amorphous Al2O3 surface with an OH density of 7.2 nm⁻², benzenethiol adsorbed, 1.11 nm² supercell; optB88-vdW//r2SCAN+rVV10 (remark: not checked against measurements; one patch of a glass that a learned potential made; the slab has a lower form); molecular adsorption energy (negative if bound): -1.18 eV
amorphous SiO2 with 4.1 OH per nm², (ethylcyclopentadienyl)(pyrrolyl)ruthenium adsorbed on a full inhibitor layer of acetic acid (bound by AcOH + OH* → C2H3O2* + H2O; 3.4 per nm²), less one molecule per cell,, 1.45 nm² cell; rev-vdW-DF2//r2SCAN+rVV10 (remark: not checked against measurements; one patch of a glass that a learned potential made; the slab has a lower form); molecular adsorption energy (negative if bound): -1.03 eV
β-Si3N4(0001) with 6.0 OH/nm² and 6.0 NH/nm², dicarbonyl(methylcyclopentadienyl)(nitrosyl)molybdenum adsorbed, 1.50 nm² supercell; ωB97M-V//r2SCAN+rVV10 (remark: not checked against measurements; the slab has a lower form); molecular adsorption energy (negative if bound): -0.89 eV
bare W(110), HfCl4 adsorbed on a full inhibitor layer of HCOOH (bound by HCOOH → CHO2* + ½ H2; 7.4 per nm²), less one molecule per cell,, 1.48 nm² cell; optB88-vdW//r2SCAN+rVV10 (remark: not checked against measurements); molecular adsorption energy (negative if bound): -1.75 eV
OH-terminated a-MoO3 (4.1 OH/nm²) as a model for molybdenum native oxide, tetrakis(dimethylamido)hafnium adsorbed on a full inhibitor layer of acetylacetone (enol) (bound by Hacac + OH* → C5H7O2* + H2O; 4.1 per nm²), less one molecule per cell,, 1.46 nm² supercell; HSE06-D3(BJ)//r2SCAN+rVV10 (remark: not checked against measurements; includes a rearrangement of the surface; one patch of a glass that a learned potential made; the inhibitor has turned some surface atoms into loose molecules, and may etch); molecular adsorption energy (negative if bound): -1.03 eV
clean Cu(111) surface, (cyclopentadienyl)tris(dimethylamido)hafnium adsorbed on a full inhibitor layer of acetic acid (bound by AcOH → C2H3O2* + ½ H2; 6.7 per nm²), less one molecule per cell,, 1.48 nm² supercell; r2SCAN+rVV10 (remark: not checked against measurements); molecular adsorption energy (negative if bound): -0.75 eV
bare Ru(0001), bis(cyclopentadienyl)ruthenium adsorbed on a full inhibitor layer of aniline (bound by aniline → C6H6N* + ½ H2; 1.9 per nm²), less one molecule per cell,, 1.57 nm² cell; rev-vdW-DF2//r2SCAN+rVV10 (remark: not checked against measurements); molecular adsorption energy (negative if bound): -2.05 eV
O-terminated TiN(111) with 1 ML O on the sites of the next N layer and H on 1/3 of the O atoms, bis(dimethylamino)dimethylsilane adsorbed, 0.93 nm² supercell; rev-vdW-DF2//r2SCAN+rVV10 (remark: not checked against measurements); molecular adsorption energy (negative if bound): -1.08 eV
Cu2O(100) with 5.6 bridging OH/nm² (model of native copper oxide), tetrakis(dimethylamido)hafnium adsorbed on a full inhibitor layer of bis(dimethylamino)dimethylsilane (bound by SiMe2(NMe2)2 + H* → SiC4H12N* + C2H7N; 1.4 per nm²), 1.43 nm² supercell; rev-vdW-DF2//r2SCAN+rVV10 (remark: not checked against measurements); molecular adsorption energy (negative if bound): -0.74 eV
Si0.5Ge0.5(100)-2×1 surface with one hydrogen atom bonded to each end of every dimer, SiH2Cl2 adsorbed, 1.22 nm² supercell; optB88-vdW//r2SCAN+rVV10 (remark: not checked against measurements; one random arrangement of the alloy); molecular adsorption energy (negative if bound): -0.39 eV
clean (001) surface of C54-TiSi2, Mo(C6H6)2 adsorbed, 1.57 nm² supercell; optB88-vdW//r2SCAN+rVV10 (remark: not checked against measurements; a lower, reacted state exists; a structure isn't fully relaxed; the slab has a lower form); molecular adsorption energy (negative if bound): -0.96 eV
bare Mo(110), TaCl5 adsorbed on a full inhibitor layer of butanethiol (bound by BuSH → C4H9S* + ½ H2; 5.9 per nm²), 1.54 nm² cell; r2SCAN+rVV10 (remark: not checked against measurements); molecular adsorption energy (negative if bound): -0.79 eV